DFT results

Calculations on a surface Hf atom (bonded to 6 O, and to O of the adsorbate; 1.6 Å below the adsorbate-free surface's top heavy atom) beside the adsorbed product of the step O-Hf(MeCp)2(OMe)* + H2O → O-Hf(MeCp)2(OH)* + MeOH (earlier: Hf(MeCp)2Me(OMe) binds at O-H and loses Me as CH4) on hydroxylated monoclinic HfO2(-111), with 2.3 terminal OH and 2.3 bridging OH per nm² (coverage 0.76 per nm²) with r2SCAN+rVV10 (remark: the product may have lower forms) yield a shortest Hf-O bond distance of 2.06 Å, a max. Hf-O bond distance of 2.32 Å and a Hf(surface)-O(adsorbate) bond distance of 2.20 Å.